Relaxed structures from a DFT study of a Ga vacancy near the interface of SiO2 on GaN(1-100)

They can include metastable forms and reference structures, such as a clean host or a free molecule. Learned potentials proposed many of the starting structures, and made any amorphous part.

A periodic cell (Ga79H4N80O70Si35, charge +2, net moment 3 μB), relaxed in r2SCAN:
268
Lattice="12.7344 0 0 0 10.3688 0 -0.7418 0.9081 25.2844" pbc="T T T"
N 10.903 4.705 0.413
Ga 10.918 2.731 0.591
N 4.582 4.84 0.613
Ga 10.941 7.938 0.646
Ga 1.405 8.041 0.596
N 10.863 9.891 0.641
N 1.477 10.029 0.587
Ga 1.425 2.794 0.658
N 7.72 4.61 0.696
N 1.409 4.747 0.651
Ga 7.747 8.016 0.687
Ga 4.605 2.882 0.787
Ga 4.56 8.062 0.798
N 4.634 10.014 0.822
Ga 7.74 2.699 0.944
N 7.71 9.984 0.903
Ga 12.496 5.423 1.448
Ga 12.534 0.234 1.484
N 12.536 2.185 1.55
Ga 9.344 5.362 1.533
Ga 6.175 5.425 1.645
Ga 2.977 5.478 1.581
N 9.351 7.307 1.621
N 12.56 7.372 1.578
Ga 9.36 0.208 1.722
Ga 2.996 0.28 1.681
N 2.995 2.231 1.671
N 9.418 2.155 1.733
N 2.93 7.418 1.667
N 6.168 7.368 1.682
Ga 6.158 0.264 1.832
N 6.12 2.204 1.828
N 12.521 4.783 3.333
Ga 12.555 2.83 3.385
N 2.977 4.806 3.427
N 9.343 4.774 3.413
Ga 12.543 7.995 3.41
N 12.54 9.953 3.367
Ga 9.352 2.837 3.535
Ga 2.979 2.851 3.486
N 6.155 4.798 3.491
Ga 2.947 8.022 3.492
Ga 6.162 7.997 3.515
Ga 9.35 7.959 3.455
N 9.354 9.912 3.525
N 2.972 9.978 3.495
Ga 6.149 2.849 3.598
N 6.154 9.945 3.611
N 10.978 2.104 4.213
Ga 1.359 5.428 4.326
Ga 10.953 5.4 4.301
Ga 1.356 0.242 4.357
Ga 4.543 0.243 4.448
Ga 7.778 0.218 4.446
Ga 10.971 0.183 4.38
N 1.372 2.198 4.366
N 7.772 2.179 4.448
Ga 4.55 5.441 4.389
Ga 7.768 5.422 4.384
N 1.363 7.374 4.412
N 4.543 7.385 4.426
N 7.764 7.361 4.422
N 10.963 7.359 4.381
N 4.541 2.196 4.455
Ga 1.333 2.839 6.186
N 1.367 4.788 6.187
N 4.555 4.792 6.239
N 7.751 4.781 6.233
N 10.93 4.983 6.192
Ga 1.368 8.011 6.24
Ga 10.95 7.973 6.229
N 10.943 9.935 6.224
N 1.361 9.962 6.211
Ga 4.545 2.84 6.26
Ga 7.77 2.836 6.252
Ga 4.545 8.014 6.258
Ga 7.756 8 6.251
N 7.762 9.947 6.277
N 4.543 9.965 6.278
N 2.941 2.194 7.142
Ga -0.199 5.406 7.149
Ga 2.949 5.427 7.123
Ga 6.157 5.421 7.142
Ga 2.937 10.611 7.138
Ga 6.158 10.606 7.14
Ga 12.503 10.604 7.131
N -0.117 2.138 7.214
N 6.152 2.192 7.166
Ga 9.328 5.396 7.169
N -0.194 7.369 7.214
N 2.95 7.38 7.207
N 6.144 7.371 7.173
N 9.353 7.361 7.176
Ga 9.374 10.59 7.151
N 9.2 2.122 7.293
Ga 2.942 2.836 8.949
Ga 6.171 2.838 8.981
Ga 9.342 2.837 9.045
Ga 12.466 2.838 8.962
N -0.234 4.788 9.002
N 2.943 4.792 8.975
N 6.164 4.79 9
N 9.341 4.781 9.024
Ga -0.204 8.001 9.048
Ga 2.946 8.018 9.043
Ga 6.147 8.007 8.995
Ga 9.357 8.005 8.996
N -0.23 9.947 8.997
N 2.947 9.97 9
N 6.155 9.958 8.982
N 9.35 9.955 9.008
Ga 4.572 10.599 9.841
N 1.355 2.174 9.87
N 4.555 2.182 9.869
Ga 1.356 5.446 9.895
Ga 4.551 5.438 9.856
Ga 7.755 5.404 9.948
N 7.747 7.354 9.893
Ga 1.34 10.589 9.872
Ga 7.743 10.626 9.874
Ga 10.931 10.604 9.919
N 7.724 2.211 9.986
N 10.924 2.192 9.969
Ga 10.92 5.409 9.958
N 4.542 7.39 9.984
N 10.941 7.359 9.972
N 1.389 7.394 10.084
Ga 1.327 2.885 11.624
Ga 4.582 2.872 11.646
N 1.337 4.829 11.72
N 4.555 4.813 11.678
Ga 7.755 8.029 11.67
N 4.554 9.945 11.735
N 7.709 9.977 11.686
Ga 7.715 2.845 11.828
Ga 10.922 2.848 11.79
N 7.772 4.787 11.831
N 10.897 4.793 11.822
Ga 4.579 7.994 11.826
Ga 10.928 7.995 11.784
N 1.375 9.913 11.79
N 10.945 9.945 11.755
Ga 1.364 7.968 11.983
Ga 2.965 10.72 12.313
N 2.945 2.222 12.516
N -0.171 2.137 12.625
Ga 2.962 5.367 12.625
Ga 9.314 10.589 12.603
N 6.077 2.162 12.739
N 9.327 2.15 12.667
Ga 6.139 5.378 12.678
N 6.214 7.345 12.677
N 9.299 7.43 12.685
Ga -0.234 10.55 12.723
Ga 6.163 10.582 12.681
Ga -0.239 5.354 12.778
Ga 9.338 5.447 12.831
N -0.258 7.314 12.927
N 3.076 7.347 13.085
H 9.358 2.414 13.655
Si 2.884 2.838 14.179
O 2.876 4.42 14.151
O 5.887 4.427 14.216
O 6.036 9.599 14.217
O 9.126 9.801 14.207
Si 0.034 2.732 14.26
Si 5.732 2.841 14.35
O -0.137 4.318 14.278
Si 6.348 8.032 14.298
Si 9.2 8.207 14.284
O -0.093 9.598 14.293
Si 12.16 8.079 14.531
O 9.529 5.082 14.604
O 1.515 2.213 14.771
O 4.25 2.283 14.818
Si 3.552 7.41 14.796
O 7.798 7.648 14.927
O 10.609 7.824 14.959
O 11.649 1.895 15.063
O 5.133 7.268 15.073
O 6.653 2.165 15.448
H 2.613 9.529 15.51
O 3.446 9.025 15.567
O 2.782 6.453 15.81
O 0.164 7.383 15.78
Si 9.401 4.725 16.171
O 7.929 4.146 16.459
Si 11.379 2.282 16.613
O 10.42 3.548 16.605
Si 7.3 2.723 16.82
O 8.276 1.496 17.119
O 0.072 2.686 17.246
O 9.641 5.885 17.262
O 10.791 1.029 17.435
Si 0.085 7.61 17.401
Si 3.904 9.221 17.371
Si 2.779 6.408 17.455
O 0.391 9.199 17.563
O 2.75 10.319 17.567
O 3.696 7.71 17.826
O 1.271 6.647 17.957
O 5.292 9.7 17.997
O 6.341 2.998 18.07
O 3.432 5.106 18.118
Si 9.362 1.08 18.205
O 11.486 7.314 18.222
Si 1.414 10.017 18.492
Si 10.125 6.541 18.654
Si 0.442 2.533 18.814
O 9.012 10.02 18.785
O 0.848 0.996 19.104
O 1.654 3.503 19.104
O 8.938 7.509 19.154
O 9.4 2.24 19.332
O 4.168 2.807 19.327
Si 3.129 4.033 19.325
Si 5.76 2.597 19.515
O 1.914 9.003 19.608
Si 5.664 9.892 19.631
O 11.936 2.958 19.722
O 6.088 1.055 19.832
Si 8.564 8.905 19.849
O 10.459 5.599 19.944
O 6.941 8.986 20.042
Si 10.598 2.394 20.422
O 4.319 9.607 20.499
O 6.377 3.453 20.738
O 3.19 4.692 20.78
O 3.362 7.247 20.837
Si 2.941 8.783 20.827
O 10.922 0.905 20.922
O 8.191 5.33 21.161
O 5.522 5.87 21.216
O 9.428 9.114 21.212
Si 9.789 5.076 21.34
O 10.109 3.491 21.491
Si 6.711 4.812 21.548
Si 3.923 5.914 21.508
O 12.067 8.982 21.76
Si 10.729 9.918 21.787
O 2.059 9.136 22.108
O 10.377 5.764 22.713
Si 0.586 9.282 22.783
O 3.492 5.835 23.073
O 0.336 10.87 23.096
O 6.699 4.678 23.166
O 10.551 10.444 23.295
O 2.65 0.879 23.831
O 8.227 11.04 23.819
O 8.283 6.597 23.936
O 5.448 11.077 23.881
Si 9.89 6.469 24.101
O 5.642 6.826 24.125
O 0.565 8.42 24.143
Si 1.116 1.284 24.246
Si 9.758 1.041 24.281
O 0.813 2.849 24.344
Si 6.908 5.855 24.25
O 10.099 2.607 24.361
Si 4.049 6.637 24.355
O 10.448 7.933 24.361
Si 6.879 1.171 24.543
Si 4.047 1.302 24.492
O 4.091 2.898 24.53
O 3.487 8.118 24.507
H 7.059 8.727 24.464
O 6.984 2.745 24.665
H 0.702 5.998 24.971

A periodic cell (Ga79H4N80O70Si35, charge +2, net moment 1 μB), relaxed in r2SCAN:
268
Lattice="12.7344 0 0 0 10.3688 0 -0.7418 0.9081 25.2844" pbc="T T T"
N 10.934 4.723 0.426
Ga 10.95 2.762 0.626
N 4.621 4.858 0.647
Ga 10.966 7.963 0.64
Ga 1.436 8.075 0.599
N 1.5 10.062 0.614
Ga 1.464 2.825 0.676
N 7.76 4.617 0.73
N 1.444 4.776 0.653
Ga 7.779 8.038 0.701
N 10.892 9.915 0.664
Ga 4.666 2.91 0.826
Ga 4.596 8.078 0.8
N 4.672 10.034 0.842
N 7.755 10.005 0.942
Ga 7.812 2.723 1.043
Ga 12.528 5.47 1.417
Ga 12.555 0.259 1.492
Ga 9.378 5.391 1.533
N 12.56 2.211 1.601
Ga 3.016 5.51 1.579
N 9.387 7.336 1.648
N 12.582 7.416 1.595
Ga 3.031 0.303 1.686
N 3.037 2.254 1.679
Ga 6.215 5.444 1.659
N 2.958 7.447 1.674
N 6.203 7.387 1.699
Ga 9.403 0.228 1.755
Ga 6.194 0.279 1.856
N 6.177 2.218 1.894
N 9.509 2.177 1.867
N 12.575 4.826 3.316
Ga -0.096 2.894 3.386
N 3.014 4.835 3.428
N 9.384 4.801 3.438
Ga 12.552 8.035 3.424
N 12.521 10.026 3.411
Ga 3.043 2.882 3.481
N 6.197 4.809 3.516
Ga 6.187 8.009 3.529
Ga 9.383 7.975 3.481
Ga 2.98 8.052 3.492
N 2.99 10.006 3.503
Ga 9.411 2.882 3.645
N 6.179 9.958 3.634
N 9.402 9.96 3.575
Ga 6.206 2.864 3.666
Ga 11.008 5.401 4.28
Ga 1.41 5.487 4.311
Ga 1.384 0.271 4.36
N 1.421 2.228 4.353
Ga 7.798 5.427 4.409
Ga 4.585 5.459 4.402
N 10.99 7.345 4.42
N 1.381 7.428 4.408
N 4.565 7.401 4.428
N 7.794 7.37 4.438
Ga 7.792 0.22 4.481
Ga 10.988 0.244 4.454
Ga 4.563 0.258 4.465
N 4.576 2.212 4.475
N 7.851 2.181 4.553
N 11.111 2.387 4.713
N 11.333 2.996 5.994
Ga 1.425 2.899 6.14
N 11.102 4.422 6.104
N 7.791 4.718 6.245
N 1.407 4.827 6.16
N 4.574 4.798 6.24
Ga 1.366 8.041 6.244
Ga 10.938 8.009 6.245
N 1.317 10.021 6.213
Ga 4.553 2.848 6.283
Ga 4.55 8.021 6.267
Ga 7.76 7.984 6.274
N 7.732 9.943 6.302
N 4.517 9.97 6.277
N 10.866 9.998 6.266
Ga 7.82 2.744 6.411
N 12.311 2.392 6.869
Ga 12.456 0.261 7.112
N 2.911 2.203 7.135
Ga -0.152 5.404 7.138
Ga 2.981 5.461 7.142
N 9.388 7.287 7.147
Ga 9.271 0.292 7.208
N 6.132 2.174 7.191
Ga 9.332 5.336 7.179
Ga 6.171 5.405 7.169
N 2.943 7.407 7.194
N 6.151 7.357 7.17
N 12.517 7.356 7.175
Ga 2.922 10.613 7.168
Ga 6.109 10.588 7.186
Ga 12.394 2.887 8.921
N -0.253 9.995 8.934
Ga 2.911 2.847 8.963
Ga 6.105 2.82 9.02
Ga 9.225 2.758 8.957
N 9.334 4.717 8.981
N -0.252 4.81 8.959
N 2.928 4.8 8.957
N 6.145 4.772 8.998
Ga -0.207 8.017 9.041
Ga 6.116 7.992 9.02
Ga 9.344 7.984 8.988
N 6.099 9.94 8.995
N 9.3 9.95 8.992
N 2.913 9.975 8.984
Ga 2.933 8.031 9.062
N 1.261 2.187 9.759
N 10.853 2.181 9.846
N 4.498 2.173 9.863
Ga 4.529 5.432 9.889
Ga 10.898 5.409 9.945
Ga 1.349 5.467 9.902
N 7.747 7.327 9.855
N 10.93 7.362 9.933
Ga 1.33 10.584 9.916
Ga 4.505 10.581 9.923
Ga 7.677 10.594 9.902
Ga 10.901 10.588 9.9
N 7.675 2.18 9.969
Ga 7.734 5.375 9.953
N 4.519 7.379 9.978
N 1.364 7.408 10.056
Ga 1.306 2.863 11.589
Ga 4.504 2.83 11.673
Ga 10.88 2.84 11.737
N 1.318 4.823 11.687
N 4.523 4.786 11.679
Ga 7.744 8.007 11.654
N 1.333 9.931 11.728
N 4.487 9.943 11.731
N 10.907 9.941 11.702
N 7.68 9.951 11.683
Ga 7.664 2.816 11.841
N 7.754 4.755 11.801
N 10.869 4.782 11.77
Ga 10.928 7.992 11.776
Ga 4.538 8.009 11.86
Ga 1.378 8.012 12.023
N 2.877 2.211 12.47
N -0.231 2.139 12.561
N 9.302 2.127 12.622
N 6.218 7.313 12.604
N 9.297 7.403 12.644
Ga 9.287 10.561 12.596
N 6.042 2.117 12.725
Ga -0.251 5.363 12.736
Ga 2.94 5.403 12.653
Ga 6.106 5.36 12.67
Ga -0.248 10.539 12.682
Ga 6.089 10.525 12.682
Ga 2.907 10.602 12.711
Ga 9.314 5.425 12.82
N -0.275 7.313 12.894
N 3.058 7.356 13.099
H 9.367 2.405 13.605
Si 2.818 2.839 14.13
O 2.809 4.425 14.136
Si -0.034 2.746 14.212
O -0.235 4.33 14.222
O 5.94 4.378 14.184
O 6.062 9.513 14.194
O -0.263 9.606 14.248
O 9.137 9.755 14.188
H 2.815 10.252 14.182
Si 5.695 2.808 14.344
Si 6.342 7.941 14.261
Si 9.193 8.159 14.264
Si 12.126 8.066 14.518
O 9.489 5.022 14.578
O 1.433 2.257 14.726
O 4.196 2.317 14.773
O 5.176 7.045 14.929
Si 3.6 7.465 14.905
O 7.803 7.569 14.882
O 10.584 7.733 14.939
O 11.576 1.925 15.025
O 6.575 2.112 15.467
O 0.161 7.379 15.746
O 3.667 8.904 15.683
O 2.828 6.42 15.852
Si 9.356 4.699 16.158
O 7.896 4.088 16.427
Si 11.356 2.286 16.593
O 10.407 3.564 16.625
Si 7.251 2.681 16.821
O 8.234 1.458 17.124
O 0.053 2.669 17.225
O 9.544 5.876 17.248
Si 3.885 9.157 17.296
O 10.76 1.029 17.405
Si 0.085 7.574 17.375
Si 2.77 6.399 17.492
O 0.392 9.15 17.576
O 2.784 10.287 17.665
O 1.224 6.569 17.937
O 3.613 7.699 17.966
O 5.285 9.616 17.997
O 6.329 2.985 18.094
Si 9.344 1.069 18.193
O 3.414 5.088 18.172
O 11.453 7.273 18.155
Si 1.425 9.975 18.493
Si 10.094 6.532 18.617
Si 0.429 2.488 18.79
O 9.03 10.016 18.811
O 0.793 0.949 19.081
O 1.644 3.444 19.116
O 8.937 7.508 19.17
O 9.386 2.23 19.326
O 4.161 2.8 19.386
Si 3.103 4.008 19.351
Si 5.747 2.559 19.531
Si 5.634 9.844 19.595
O 11.925 2.942 19.702
O 1.821 8.987 19.688
O 6.057 1.014 19.829
O 10.43 5.586 19.917
Si 8.553 8.903 19.86
O 6.938 8.979 20.062
Si 10.589 2.395 20.403
O 4.31 9.561 20.512
O 6.388 3.406 20.766
O 3.135 4.658 20.826
Si 2.921 8.769 20.83
O 3.311 7.223 20.915
O 10.907 0.92 20.956
O 8.172 5.327 21.186
O 5.49 5.822 21.244
O 9.427 9.111 21.236
Si 9.775 5.072 21.314
O 10.102 3.491 21.484
Si 3.887 5.878 21.527
Si 6.696 4.779 21.553
O 12.074 8.998 21.79
Si 10.727 9.923 21.793
O 2.089 9.155 22.157
O 10.372 5.767 22.7
Si 0.607 9.299 22.788
O 3.512 5.8 23.121
O 0.358 10.889 23.125
O 6.705 4.659 23.188
O 10.572 10.447 23.322
O 8.26 11.073 23.845
O 2.682 0.939 23.867
O 5.5 11.131 23.922
O 8.298 6.598 23.971
Si 9.906 6.473 24.082
O 5.676 6.826 24.169
O 0.57 8.443 24.165
Si 9.795 1.065 24.291
Si 1.136 1.315 24.257
Si 6.929 5.833 24.261
O 10.14 2.63 24.411
O 0.81 2.876 24.372
Si 4.08 6.635 24.364
O 10.468 7.932 24.377
Si 4.089 1.34 24.516
O 3.515 8.116 24.528
H 7.099 8.749 24.48
Si 6.93 1.216 24.583
O 4.165 2.933 24.577
O 7.092 2.781 24.762
H 0.748 6.011 24.966

A periodic cell (Ga79H4N80O70Si35, charge +1, net moment 4 μB), relaxed in r2SCAN:
268
Lattice="12.7344 0 0 0 10.3688 0 -0.7418 0.9081 25.2844" pbc="T T T"
N 10.94 4.701 0.426
Ga 10.962 2.739 0.637
N 4.625 4.844 0.646
Ga 10.975 7.933 0.644
Ga 1.444 8.047 0.593
N 1.523 10.039 0.598
Ga 1.475 2.801 0.685
N 7.764 4.601 0.732
N 1.447 4.75 0.667
Ga 7.787 8.019 0.693
N 10.905 9.89 0.658
Ga 4.681 2.895 0.835
Ga 4.605 8.064 0.8
N 4.689 10.02 0.833
N 7.767 9.989 0.931
Ga 7.834 2.708 1.057
Ga 12.577 0.233 1.486
Ga 12.529 5.43 1.451
N 12.576 2.185 1.597
Ga 9.387 5.361 1.554
Ga 3.018 5.489 1.59
N 9.386 7.309 1.634
N 12.597 7.377 1.578
Ga 3.047 0.282 1.685
N 3.055 2.234 1.679
Ga 6.219 5.433 1.664
N 2.968 7.428 1.668
N 6.209 7.376 1.695
Ga 9.415 0.213 1.754
Ga 6.211 0.264 1.856
N 6.196 2.204 1.901
N 9.521 2.159 1.876
N 12.546 4.782 3.342
Ga 12.633 2.843 3.403
N 3.013 4.816 3.433
N 9.391 4.761 3.445
Ga 12.575 8.007 3.406
N 12.574 9.976 3.369
Ga 3.053 2.864 3.484
N 6.194 4.8 3.512
Ga 2.985 8.026 3.493
Ga 6.198 8.008 3.529
Ga 9.382 7.977 3.466
N 3.016 9.982 3.494
N 9.397 9.945 3.56
N 6.199 9.959 3.632
Ga 9.47 2.835 3.682
Ga 6.225 2.858 3.671
N 1.444 2.2 4.347
Ga 1.392 5.441 4.326
Ga 10.986 5.435 4.319
Ga 1.405 0.242 4.353
Ga 4.583 5.449 4.407
Ga 7.803 5.432 4.396
N 1.393 7.384 4.403
N 4.576 7.392 4.427
N 7.8 7.368 4.423
N 10.997 7.374 4.356
Ga 11.026 10.508 4.426
Ga 4.58 0.246 4.463
Ga 7.814 0.226 4.503
N 4.594 2.203 4.476
N 7.875 2.197 4.596
N 11.169 2.162 4.685
N 11.375 2.687 5.977
Ga 1.407 2.856 6.143
N 1.367 4.788 6.176
N 4.552 4.792 6.244
N 7.735 4.823 6.243
N 10.922 5.027 6.193
Ga 10.96 7.914 6.229
Ga 1.385 8.018 6.238
N 10.961 9.842 6.211
N 1.375 9.976 6.194
Ga 4.542 2.844 6.282
Ga 4.547 8.022 6.268
Ga 7.746 7.984 6.268
N 7.727 9.92 6.293
N 4.537 9.97 6.277
Ga 7.737 2.895 6.404
N 12.364 2.169 6.845
N 2.918 2.192 7.138
Ga -0.201 5.438 7.134
Ga 2.948 5.44 7.137
Ga 9.376 10.537 7.138
Ga 12.494 10.527 7.097
N 6.132 2.178 7.201
Ga 6.133 5.44 7.179
Ga 9.324 5.422 7.175
N -0.169 7.381 7.206
N 2.954 7.386 7.197
N 6.131 7.377 7.184
N 9.349 7.368 7.17
Ga 2.94 10.603 7.161
Ga 6.139 10.588 7.179
Ga 12.383 2.85 8.858
Ga 2.901 2.843 8.958
Ga 6.097 2.84 9.023
Ga 9.183 2.914 9.028
N 2.918 4.795 8.962
N 6.127 4.79 9.009
N 9.306 4.835 9.022
N 12.47 4.78 8.951
Ga -0.202 8.028 9.047
Ga 6.105 8.018 9.022
Ga 9.334 7.998 8.999
N 9.297 9.944 8.999
N -0.25 9.99 8.951
N 2.916 9.971 8.985
N 6.099 9.963 8.998
Ga 2.927 8.024 9.057
N 1.25 2.185 9.754
N 10.82 2.209 9.812
N 4.491 2.182 9.866
Ga 4.512 5.443 9.89
Ga 10.906 5.431 9.942
Ga 1.329 5.454 9.887
N 7.723 7.362 9.874
N 10.937 7.376 9.941
Ga 1.329 10.586 9.909
Ga 4.503 10.59 9.918
Ga 7.693 10.61 9.884
Ga 10.884 10.608 9.871
N 7.662 2.199 9.98
Ga 7.705 5.425 9.971
N 4.511 7.389 9.987
N 1.365 7.399 10.066
Ga 1.295 2.87 11.571
Ga 4.493 2.845 11.669
Ga 10.875 2.856 11.711
N 1.307 4.829 11.686
N 4.513 4.8 11.686
Ga 7.733 8.038 11.661
N 1.333 9.936 11.729
N 4.484 9.955 11.732
N 7.674 9.98 11.684
N 10.902 9.966 11.692
N 7.737 4.775 11.819
N 10.862 4.796 11.773
Ga 10.922 8.014 11.766
Ga 7.651 2.837 11.853
Ga 4.532 8.021 11.858
Ga 1.372 8.014 12.01
N -0.242 2.149 12.549
N 2.865 2.222 12.466
N 9.299 2.149 12.616
Ga 2.925 5.411 12.648
N 6.21 7.332 12.617
N 9.291 7.425 12.647
Ga 9.285 10.582 12.587
N 6.029 2.136 12.733
Ga -0.26 5.373 12.731
Ga 6.092 5.377 12.681
Ga -0.253 10.547 12.668
Ga 6.084 10.543 12.678
Ga 2.902 10.612 12.706
Ga 9.309 5.444 12.813
N -0.282 7.325 12.895
N 3.055 7.363 13.105
H 9.379 2.43 13.597
Si 2.803 2.849 14.121
O 2.791 4.435 14.136
Si -0.047 2.756 14.196
O -0.246 4.339 14.221
O 5.917 4.396 14.2
O 6.058 9.537 14.199
O -0.269 9.621 14.244
O 9.139 9.778 14.185
H 2.815 10.273 14.181
Si 5.676 2.824 14.347
Si 6.338 7.965 14.266
Si 9.191 8.182 14.261
Si 12.121 8.08 14.51
O 9.486 5.039 14.579
O 1.418 2.265 14.719
O 4.177 2.331 14.778
O 5.176 7.071 14.947
Si 3.596 7.472 14.896
O 7.801 7.598 14.888
O 10.579 7.754 14.944
O 11.566 1.935 15.015
O 6.556 2.128 15.472
O 0.156 7.392 15.742
O 3.648 8.912 15.681
O 2.829 6.425 15.849
Si 9.357 4.708 16.153
O 7.897 4.096 16.427
Si 11.353 2.292 16.582
O 10.407 3.572 16.625
Si 7.245 2.693 16.817
O 8.225 1.467 17.121
O 0.051 2.665 17.219
O 9.547 5.879 17.25
Si 3.882 9.16 17.29
O 10.754 1.035 17.393
Si 0.083 7.58 17.369
Si 2.768 6.404 17.485
O 0.391 9.155 17.579
O 2.787 10.293 17.671
O 1.223 6.574 17.93
O 3.612 7.703 17.965
O 5.286 9.614 17.986
O 6.33 3 18.096
Si 9.339 1.073 18.183
O 3.411 5.092 18.169
O 11.456 7.275 18.159
Si 1.427 9.976 18.495
Si 10.097 6.532 18.619
Si 0.428 2.488 18.783
O 9.027 10.017 18.796
O 0.794 0.951 19.083
O 1.643 3.445 19.108
O 8.938 7.509 19.167
O 9.385 2.228 19.322
Si 3.1 4.011 19.347
O 4.16 2.803 19.38
Si 5.746 2.562 19.527
Si 5.635 9.843 19.584
O 11.923 2.944 19.693
O 1.823 8.985 19.686
O 6.055 1.015 19.813
O 10.429 5.587 19.92
Si 8.557 8.907 19.853
O 6.941 8.983 20.053
Si 10.59 2.391 20.397
O 4.313 9.559 20.501
O 6.387 3.398 20.767
O 3.132 4.659 20.821
Si 2.926 8.763 20.825
O 10.915 0.915 20.941
O 3.323 7.219 20.905
O 8.172 5.316 21.183
O 5.491 5.811 21.241
O 9.434 9.116 21.224
Si 9.776 5.068 21.318
O 10.104 3.485 21.478
Si 3.89 5.874 21.528
Si 6.697 4.769 21.559
O 12.084 8.997 21.775
Si 10.737 9.921 21.786
O 2.098 9.146 22.152
O 10.378 5.755 22.7
Si 0.614 9.293 22.783
O 3.51 5.795 23.117
O 0.376 10.884 23.115
O 6.703 4.64 23.187
O 10.586 10.444 23.311
O 8.273 11.064 23.837
O 2.703 0.933 23.851
O 5.517 11.13 23.909
O 8.301 6.567 23.961
Si 9.909 6.453 24.092
O 5.68 6.801 24.161
O 0.575 8.43 24.151
Si 9.806 1.048 24.295
Si 1.158 1.3 24.254
Si 6.933 5.81 24.269
O 10.151 2.613 24.412
O 0.833 2.861 24.371
Si 4.084 6.62 24.369
O 10.461 7.919 24.365
Si 4.106 1.331 24.513
O 3.527 8.105 24.522
H 7.088 8.736 24.469
Si 6.945 1.206 24.582
O 4.182 2.924 24.58
O 7.111 2.771 24.768
H 0.74 5.99 24.982
